## Mn₃O(SeO₃)₃ (C2/m)
r²SCAN+U results
stiffness matrix element C11: 49.9 GPa
stiffness matrix element C12: 32.4 GPa
stiffness matrix element C13: 20.7 GPa
stiffness matrix element C22: 118 GPa
stiffness matrix element C23: 47.7 GPa
stiffness matrix element C33: 82.8 GPa